monoclinic-phase (001) HfO2 on top of a-SiO2, Hf atom (bonded to 6 O at 1.94 to 2.58 Å; 2.3 Å from the defect's centre; 1.0 Å into the monoclinic HfO2 from the interface) at an O vacancy (charge 0; 2.6 Å into the monoclinic HfO2 from the interface) in a stack | PBEsol ΔSCF on HSE06 geometries (remark: atoms' shifts narrowly missed their lab check; one small model of the interface; the frozen core made Hf's shifts 21% too large in test molecules) | Hf 4f binding energy shift with respect to the average peak position within the monoclinic HfO2 without the defect -0.55 eV | initial-state Hf 4f binding-energy shift with respect to the mean peak position inside the monoclinic HfO2 without the defect -0.40 eV | final-state (screening) contribution to the Hf 4f binding-energy shift with respect to the mean peak position inside the monoclinic HfO2 without the defect -0.15 eV
monoclinic HfO2 (P21/c), C on O's site next to C on O's site, charge -2, on the O site with 4 Hf at 2.14 to 2.25 Å and the O site with 3 Hf at 2.04 to 2.14 Å, atom: Hf with 5 O at 2.03 to 2.48 Å and 2 C at 2.11 to 2.17 Å, 2.1 Å from the defect | HSE06 ΔSCF on r2SCAN geometries (remark: such values missed their lab check, which had only other elements; the frozen core may make Hf's shifts 10 to 20% too large) | change in hafnium 4f binding energy from its perfect-crystal value -2.13 eV
a-HfO2 between two TiN(001) contacts (5.2 extra O/nm²), Hf atom (bonded to 7 O at 2.02 to 2.32 Å; 3.1 Å from the defect's centre; 3.1 Å into the amorphous HfO2 from the electrode's outer plane) at Al on N's site (0.7 Å outside the electrode's outer plane) in a stack | r2SCAN ΔSCF (remark: atoms' shifts narrowly missed their lab check; one small model of the interface; the stack has a lower, rebuilt form; includes a wider rearrangement of the stack; atoms move off their sites; the shift's zero is unsure by a few tenths of an eV; the frozen core made Hf's shifts 21% too large in test molecules) | Hf 4f BE shift (reference: mean peak position in defect-free amorphous HfO2, 3–5.5 Å from the metal) 0.21 eV
orthorhombic HfO2(100)/amorphous Al2O3 stack, Hf atom (bonded to 7 O at 1.95 to 2.81 Å; 1.2 Å into the orthorhombic HfO2 from the interface) in a stack | r2SCAN ΔSCF on HSE06 geometries (remark: atoms' shifts narrowly missed their lab check; one small model of the interface; the frozen core made Hf's shifts 21% too large in test molecules) | Hf 4f CLS (ref. mean BE inside o-HfO2) -0.14 eV